Computed values

According to vdW-DF2, a vanadium-for-Zr substitution in intermetallic ZrIrGa5 (P4/mmm, No. 123) (1 in 4) has a near-Fermi-level density of states (DOS, window half-width ≈ 0.4 eV) of 0.445 states/eV per atom, a spin polarisation near the Fermi level of 14.75 %, a total magnetic moment per cell of 2.026 Bohr magnetons and a maximum local spin moment of 2.017 Bohr magnetons. According to HSE06, a Br-for-S substitution (Br_S) in AsPdS (P2_13, No. 198) (1 in 8) has a near-Fermi-level density of states (DOS, window half-width ≈ 0.4 eV) of 0.295 states/eV per atom. At the BEEF-vdW level, Fe13Ge3 (Pm-3m) shows a near-Fermi-level density of states (DOS, window half-width ≈ 0.4 eV) of 0.883 states/eV per atom, a spin polarisation near the Fermi level of -17.67 % and a maximum local spin moment of 2.448 Bohr magnetons. According to PBEsol, a Cu-for-Pd substitution (Cu_Pd) in delta-Al3Pd2 (1 in 18) has a near-Fermi-level density of states (DOS, window half-width ≈ 0.4 eV) of 0.236 states/eV per atom. According to HSE06, Al substituting for Sn (site 2 of 2) in SnSi3 (P3m1) (1 in 8) has a near-Fermi-level density of states (DOS, window half-width ≈ 0.4 eV) of 0.080 states/eV per atom. At the optB88-vdW level, Hf2Si (hafnium silicide) (I4/mcm, No. 140) shows a near-Fermi-level density of states (DOS, window half-width ≈ 0.4 eV) of 0.460 states/eV per atom. At the r²SCAN+SOC level, a Sb-for-Ge substitution (Sb_Ge) (site 1 of 2) in Ge5SnY8 (I-4, No. 82) (1 in 10) shows a near-Fermi-level density of states (DOS, window half-width ≈ 0.4 eV) of 0.522 states/eV per atom. At the r²SCAN level, a Hf-for-Y substitution (Hf_Y) (site 1 of 2) in YPtAs (yttrium platinum arsenide) (P6_3/mmc, No. 194) (1 in 12) shows a near-Fermi-level density of states (DOS, window half-width ≈ 0.4 eV) of 0.265 states/eV per atom.